ordered AgMg0.5Hg0.5Cl3 (R3) was studied in r²SCAN + SOC, where its valence spin splitting equals 7 meV, its valence spin splitting coefficient α equals 0.08 eV Å and its conduction spin splitting equals 0.00 meV.
Sr3GeS4 (Pmn2_1) was studied in r²SCAN + SOC, where its valence spin splitting equals 0.00 meV, its conduction spin splitting equals 0.00 meV and its conduction spin splitting coefficient α equals 0.07 eV Å.
ordered In0.5Al0.5F2 (C2/m) was studied in r²SCAN + SOC, where its valence spin splitting equals 0.00 meV, its valence spin splitting coefficient α equals 0.00 eV Å, its conduction spin splitting equals 0.00 meV and its conduction spin splitting coefficient α equals 0.00 eV Å.
Within r²SCAN + SOC, Sb2OF8 (C2/m) is found to have a valence spin splitting of 0.00 meV, a valence spin splitting coefficient α of 0.00 eV Å, a conduction spin splitting of 0.00 meV and a conduction spin splitting coefficient α of 0.00 eV Å.
La2O2(CO3) (Cmcm) was studied in r²SCAN + SOC, where its valence spin splitting equals 0.00 meV, its valence spin splitting coefficient α equals 0.00 eV Å, its conduction spin splitting equals 0.00 meV and its conduction spin splitting coefficient α equals 0.00 eV Å.
Within r²SCAN + SOC, PtTeCl2 (P2_1/m) is found to have a valence spin splitting of 0.00 meV, a valence spin splitting coefficient α of 0.00 eV Å, a conduction spin splitting of 0.00 meV and a conduction spin splitting coefficient α of 0.00 eV Å.
Ba2Cu2Cd2S5 (C2/m) was studied in r²SCAN + SOC, where its valence spin splitting equals 0.00 meV, its valence spin splitting coefficient α equals 0.00 eV Å, its conduction spin splitting equals 0.00 meV and its conduction spin splitting coefficient α equals 0.00 eV Å.
AgAlSiSe4 (I-4) was studied in r²SCAN + SOC, where its valence spin splitting equals 30 meV and its conduction spin splitting equals 0.00 meV.
BaSbO(BO3) (Pnma) was studied in r²SCAN + SOC, where its valence spin splitting equals 0.00 meV, its valence spin splitting coefficient α equals 0.00 eV Å, its conduction spin splitting equals 0.00 meV and its conduction spin splitting coefficient α equals 0.00 eV Å.
Within r²SCAN + SOC, cubic CsMgPO4·6H2O is found to have a valence spin splitting of 0.00 meV and a conduction spin splitting of 0.00 meV.
Within r²SCAN + SOC, La3ScAl2O9 (P-3m1) is found to have a valence spin splitting of 0.00 meV, a valence spin splitting coefficient α of 0.00 eV Å, a conduction spin splitting of 0.00 meV and a conduction spin splitting coefficient α of 0.00 eV Å.
LiRhSe2 (P-3m1) was studied in r²SCAN + SOC, where its valence spin splitting equals 0.00 meV, its valence spin splitting coefficient α equals 0.00 eV Å, its conduction spin splitting equals 0.00 meV and its conduction spin splitting coefficient α equals 0.00 eV Å.
Ca2PbUO6 (R3) was studied in r²SCAN + SOC, where its valence spin splitting equals 96 meV, its valence spin splitting coefficient α equals 0.34 eV Å and its conduction spin splitting equals 66 meV.
C4H7InO5 (Cmcm) was studied in r²SCAN + SOC, where its valence spin splitting equals 0.00 meV, its valence spin splitting coefficient α equals 0.00 eV Å, its conduction spin splitting equals 0.00 meV and its conduction spin splitting coefficient α equals 0.00 eV Å.
SrCdGeCl6 (P4_2nm) was studied in r²SCAN + SOC, where its valence spin splitting equals 8 meV and its conduction spin splitting equals 59 meV.
Within r²SCAN + SOC, glaserite-type K1.5Na0.5SeO4 (P-3m1) is found to have a valence spin splitting of 0.00 meV, a valence spin splitting coefficient α of 0.00 eV Å, a conduction spin splitting of 0.00 meV and a conduction spin splitting coefficient α of 0.00 eV Å.
NaZnP (P4/nmm) was studied in r²SCAN + SOC, where its valence spin splitting equals 0.00 meV, its valence spin splitting coefficient α equals 0.00 eV Å, its conduction spin splitting equals 0.00 meV and its conduction spin splitting coefficient α equals 0.00 eV Å.
Ca2(Se2O5)(SeO3) (P-1) was studied in r²SCAN + SOC, where its valence spin splitting equals 0.00 meV, its valence spin splitting coefficient α equals 0.00 eV Å, its conduction spin splitting equals 0.00 meV and its conduction spin splitting coefficient α equals 0.00 eV Å.
Ba2RhTaO6 (Fm-3m) was studied in r²SCAN + SOC, where its valence spin splitting equals 0.00 meV, its valence spin splitting coefficient α equals 0.00 eV Å, its conduction spin splitting equals 0.00 meV and its conduction spin splitting coefficient α equals 0.00 eV Å.
C14H10O5 (C2/c) was studied in r²SCAN + SOC, where its valence spin splitting equals 0.00 meV, its valence spin splitting coefficient α equals 0.00 eV Å, its conduction spin splitting equals 0.00 meV and its conduction spin splitting coefficient α equals 0.00 eV Å.
C6H16Br4Cu2N2 (P2_1/c) was studied in r²SCAN + SOC, where its valence spin splitting equals 0.00 meV, its valence spin splitting coefficient α equals 0.00 eV Å, its conduction spin splitting equals 0.00 meV and its conduction spin splitting coefficient α equals 0.00 eV Å.
Within r²SCAN + SOC, C7H5ClN4O (P21/c) is found to have a valence spin splitting of 0.00 meV, a valence spin splitting coefficient α of 0.00 eV Å, a conduction spin splitting of 0.00 meV and a conduction spin splitting coefficient α of 0.00 eV Å.
Within r²SCAN + SOC, CdInGaTe2Se2 (C2) is found to have a valence spin splitting of 0.00 meV, a valence spin splitting coefficient α of 0.11 eV Å, a conduction spin splitting of 0.00 meV and a conduction spin splitting coefficient α of 0.27 eV Å.
ScIn2AlO6 (R3) was studied in r²SCAN + SOC, where its valence spin splitting equals 2 meV and its conduction spin splitting equals 0.00 meV.
Within r²SCAN + SOC, Ba2H2O (Ibam) is found to have a valence spin splitting of 0.00 meV, a valence spin splitting coefficient α of 0.00 eV Å, a conduction spin splitting of 0.00 meV and a conduction spin splitting coefficient α of 0.00 eV Å.
Within r²SCAN + SOC, C5H6O3 (P2_1/c) is found to have a valence spin splitting of 0.00 meV, a valence spin splitting coefficient α of 0.00 eV Å, a conduction spin splitting of 0.00 meV and a conduction spin splitting coefficient α of 0.00 eV Å.
C23H16S (P-1) was studied in r²SCAN + SOC, where its valence spin splitting equals 0.00 meV, its valence spin splitting coefficient α equals 0.00 eV Å, its conduction spin splitting equals 0.00 meV and its conduction spin splitting coefficient α equals 0.00 eV Å.
PtSnSe4 (P2/m) was studied in r²SCAN + SOC, where its valence spin splitting equals 0.00 meV, its valence spin splitting coefficient α equals 0.00 eV Å, its conduction spin splitting equals 0.00 meV and its conduction spin splitting coefficient α equals 0.00 eV Å.
Within r²SCAN + SOC, Rb2AgSb (Cmcm) is found to have a valence spin splitting of 0.00 meV, a valence spin splitting coefficient α of 0.00 eV Å, a conduction spin splitting of 0.00 meV and a conduction spin splitting coefficient α of 0.00 eV Å.
Within r²SCAN + SOC, C7H5BrN2S (P-1) is found to have a valence spin splitting of 0.00 meV, a valence spin splitting coefficient α of 0.00 eV Å, a conduction spin splitting of 0.00 meV and a conduction spin splitting coefficient α of 0.00 eV Å.
Within r²SCAN + SOC, LiAc4CuO8 (Cmmm) is found to have a valence spin splitting of 0.00 meV, a valence spin splitting coefficient α of 0.00 eV Å, a conduction spin splitting of 0.00 meV and a conduction spin splitting coefficient α of 0.00 eV Å.
K2Cu2TiS4 (P42/mcm) was studied in r²SCAN + SOC, where its valence spin splitting equals 0.00 meV, its valence spin splitting coefficient α equals 0.00 eV Å, its conduction spin splitting equals 0.00 meV and its conduction spin splitting coefficient α equals 0.00 eV Å.